DFT results

ordered InGa0.5Al0.5Se3 in C2/c, (010) facet, 8.2 Å slab by HLE16 -> conduction band minimum below the vacuum level 5.99 eV
ordered K2AgAuSe0.5S1.5 in Imm2 by MACE-MPA-0 (machine-learned potential) -> S-wave velocity of the polycrystalline material 1.776 km/s, Debye temperature Θ_D from the average sound velocity 197.2 K
PtNi2 in I4_1/amd, (001) facet, 22.0 Å slab by PBEsol -> E_vac − E_F 5.41 eV
CaMg2AsSb in P3m1, (11-20) facet, 9.0 Å slab by MS-PBEl (remark: doubtful: it includes the strain energy of another functional's geometry) -> surface formation energy 0.66 J m-2
Mg2Pd3Sb in P-3m1, (11-20) facet, 9.1 Å slab by HSEsol+SOC -> theoretical energy gap 0.00 eV
Rh2PtNi in P4/mmm, Co substituting for Ni, 1 in 8 by r2SCAN -> substitution energy E_sub -0.16 eV
BaAu3Bi3 in P6_3/m, (0001) facet, 9.6 Å slab by WC (remark: doubtful: it includes the strain energy of another functional's geometry) -> surface formation energy 0.74 J m-2
PtGaS in P2_1 by PBEsol -> ΔE_f -0.56 eV atom⁻¹
Zr3In in P6_3/mmc, Zr(In)^{×} defect (site 1 of 2), simulation box of 32 atoms by optPBE-vdW (remark: doubtful: the average over energy may be far from the value at the Fermi level itself, and can even change the other way) -> density of states within about 0.4 eV of the Fermi energy 1.056 states/eV per atom
VMo2CrO6 in R3, Mo(i)^{×} defect, simulation box of 40 atoms by r²SCAN-L (remark: doubtful: the moment doesn't fit the electron count, so bands are partly filled on this k-mesh) -> M_tot per cell 3.475 μB, highest spin magnetic moment among all atomic sites 1.893 μB
Au2ZnAl2 in Pmmn by HSE06 -> theoretical energy gap 0.00 eV
TlIO3 in R3m, I(Tl)^{×} defect, simulation box of 45 atoms by PBEsol -> M_tot per cell 2 μB, highest spin magnetic moment among all atomic sites 1.126 μB